DFT results

amorphous In-Zn mixed oxide with a molar In-to-Zn ratio of 1:3, Zn atom (with a share of the trapped electrons; neighbours O at 2.03 and 2.10 Å; H at 1.58 Å; nearest metal Zn at 2.66 Å; 1.28 Å from the defect) at an O vacancy holding one H (charge -1; as H on metal; the missing O was bonded to 1 In and 3 Zn; nearest metals Zn at 1.3 Å, In at 2.0 Å, Zn at 2.1 Å, Zn at 2.3 Å and Zn at 3.1 Å) by r2SCAN meta-GGA (remark: a learned potential made the glass; it may ionize in a larger cell; metals trap two of the electrons, and in HSE06 such forms are almost never as stable as charge +1) → gain ΔN_s in sphere-integrated s-state occupation, referenced to the same atom in the defect-free system 0.09
amorphous InGaZnO_x (In/Ga/Zn molar ratio 1/2/1), Ga atom (with a share of the trapped electrons; neighbours O at 1.91, 1.92 and 1.95 Å; nearest metal In at 2.67 Å; 1.71 Å from the defect) at an O vacancy with one H 3.5 Å away (charge -1; as H on metal; the missing O was bonded to 1 In and 2 Ga; the metals nearest to the vacant site are In at 1.5 Å, Ga at 1.7 Å, In at 2.6 Å, Ga at 2.9 Å and Ga at 3.2 Å) by r2SCAN meta-GGA (remark: a learned potential made the glass; metals trap two of the electrons, and in HSE06 such forms are almost never as stable as charge +1) → gain ΔN_s in sphere-integrated s-state occupation, referenced to the same atom in the defect-free system 0.08
amorphous InGaZnO_x (In/Ga/Zn molar ratio 2/1/3), In atom (with a share of the trapped electrons; neighbours O at 2.08, 2.12 and 2.31 Å; nearest metal Zn at 2.61 Å; 1.79 Å from the defect) at an O vacancy holding one H (charge -1; as H on metal; the missing O was bonded to 2 In and 2 Zn; nearest metals Zn at 1.7 Å, In at 1.8 Å, Zn at 2.0 Å, In at 2.4 Å and In at 3.5 Å) by r2SCAN meta-GGA (remark: a learned potential made the glass; it may ionize in a larger cell; metals trap two of the electrons, and in HSE06 such forms are almost never as stable as charge +1) → gain ΔN_s in sphere-integrated s-state occupation, referenced to the same atom in the defect-free system 0.21
amorphous Ga-Zn mixed oxide with a molar Ga-to-Zn ratio of 2:1, Ga atom (with a share of the trapped electrons; neighbours O at 1.91, 1.96 and 1.99 Å; nearest metal Zn at 2.46 Å; 1.59 Å from the defect) at an O vacancy (charge 0; the missing O was bonded to 2 Ga and 1 Zn; nearest metals Ga at 1.6 Å, Zn at 1.8 Å, Ga at 2.3 Å, Ga at 2.5 Å and Zn at 3.4 Å) by r2SCAN meta-GGA (remark: a learned potential made the glass) → gain ΔN_s in sphere-integrated s-state occupation, referenced to the same atom in the defect-free system 0.17
amorphous In-Ga oxide (In:Ga = 1:1), In atom (with a share of the trapped electrons; neighbours O at 2.09, 2.22, 2.24 and 2.27 Å; nearest metal Ga at 2.66 Å; 2.82 Å from the defect) at an O vacancy holding one H (charge -1; as H on metal; the missing O was bonded to 1 In and 2 Ga; nearest metals Ga at 2.0 Å, Ga at 2.2 Å, In at 2.3 Å, In at 2.8 Å and In at 3.5 Å) by r2SCAN meta-GGA (remark: a learned potential made the glass; metals trap two of the electrons, and in HSE06 such forms are almost never as stable as charge +1; includes a lasting rearrangement of the glass) → gain ΔN_s in sphere-integrated s-state occupation, referenced to the same atom in the defect-free system 0.10
amorphous In-Ga-Zn oxide (In:Ga:Zn = 3:1:2), In atom (with a share of the trapped electrons; neighbours O at 2.06, 2.15 and 2.16 Å; nearest metal In at 2.87 Å; 1.28 Å from the defect) at an O vacancy with one H 4.0 Å away (charge -1; as H on metal; the missing O was bonded to 2 In and 2 Zn; the metals nearest to the vacant site are In at 1.3 Å, In at 1.7 Å, In at 2.8 Å, Zn at 3.8 Å and Ga at 3.8 Å) by r2SCAN meta-GGA (remark: a learned potential made the glass; metals trap two of the electrons, and in HSE06 such forms are almost never as stable as charge +1) → gain ΔN_s in sphere-integrated s-state occupation, referenced to the same atom in the defect-free system 0.15
amorphous InGaZnO_x (In/Ga/Zn molar ratio 3/2/1), Zn atom (with a share of the trapped electrons; neighbours O at 1.91, 1.97 and 2.06 Å; nearest metal Ga at 2.52 Å; 2.91 Å from the defect) at interstitial H (charge -1; as a hydroxyl; nearest metals Ga at 2.4 Å, In at 2.8 Å, Zn at 2.9 Å, Zn at 3.0 Å and Ga at 3.6 Å) by r2SCAN meta-GGA (remark: a learned potential made the glass; it may ionize in a larger cell; metals trap two of the electrons, and in HSE06 such forms are almost never as stable as charge +1; includes a lasting rearrangement of the glass) → gain ΔN_s in sphere-integrated s-state occupation, referenced to the same atom in the defect-free system 0.07
amorphous InGaZnO_x (In/Ga/Zn molar ratio 2/1/1), Ga atom (with a share of the trapped electrons; neighbours O at 1.86, 1.91 and 1.91 Å; nearest metal Ga at 2.41 Å; 1.0 Å from the defect) at an O vacancy with one H 2.2 Å away (charge -1; as H on metal; the missing O was bonded to 1 In and 2 Ga; the metals nearest to the vacant site are Ga at 1.0 Å, Ga at 1.8 Å, In at 2.7 Å, In at 3.0 Å and Zn at 3.4 Å) by r2SCAN meta-GGA (remark: a learned potential made the glass; metals trap two of the electrons, and in HSE06 such forms are almost never as stable as charge +1) → gain ΔN_s in sphere-integrated s-state occupation, referenced to the same atom in the defect-free system 0.15